Simulation summary

Task: estimate the PBEsol on r2SCAN+rVV10 geometries result for an anatase TiO2 supercell of 8 formula units with 1 Mg and 2 Sb substituting for Ti (most stable of the configurations tested, unstressed, P2 space group, axes in the ideal anatase setting with a ≤ b) (remark: not checked against measurements).
Answer: average magnesium Born charge along a 2.38 e, mean Born effective charge Z*_bb of Mg 2.38 e, mean cc component of the Born effective charge tensor of Mg 2.36 e, average oxygen Born charge along a -2.63 e, mean Born effective charge Z*_bb of O -2.63 e and mean cc component of the Born effective charge tensor of O -2.36 e

Task: estimate the PBEsol on r2SCAN+rVV10 geometries result for the 8-formula-unit perovskite CaTiO3 cell containing 1 Mg and 2 Ta in place of Ti atoms (lowest-energy config. found, stress = 0, SG P1, pseudocubic a ≤ b ≤ c) (remark: not checked against measurements).
Answer: average magnesium Born charge along a 2.55 e, mean Born effective charge Z*_bb of Mg 2.54 e, mean cc component of the Born effective charge tensor of Mg 2.69 e, average tantalum Born charge along a 6.64 e, mean Born effective charge Z*_bb of Ta 6.68 e and mean cc component of the Born effective charge tensor of Ta 7.74 e

Q: What does PBEsol on r2SCAN+rVV10 geometries give for a (001) superlattice of rock-salt MgO and BeO (2 and 1 cation planes in turn, stress-free, space group Cc, pseudocubic axes a ≤ b) (remark: not checked against measurements; the rock-salt cell is probably only metastable; functionals give different forms of the rock-salt cell; functionals give different space groups)?
A: The average magnesium Born charge along a is 1.98 e, the mean Born effective charge Z*_bb of Mg is 1.99 e, the mean cc component of the Born effective charge tensor of Mg is 1.93 e, the average beryllium Born charge along a is 1.68 e, the mean Born effective charge Z*_bb of Be is 1.88 e and the mean cc component of the Born effective charge tensor of Be is 2.01 e.

Q: What does PBEsol on r2SCAN+rVV10 geometries give for rock-salt MgO with 1 Be for Mg in 16 formula units ((001) film clamped to the lattice of NbN, space group Cm, pseudocubic axes a ≤ b) (remark: not checked against measurements)?
A: The average magnesium Born charge along a is 2.01 e, the mean Born effective charge Z*_bb of Mg is 2.01 e, the mean cc component of the Born effective charge tensor of Mg is 1.94 e, the average beryllium Born charge along a is 1.86 e, the mean Born effective charge Z*_bb of Be is 1.86 e and the mean cc component of the Born effective charge tensor of Be is 2.06 e.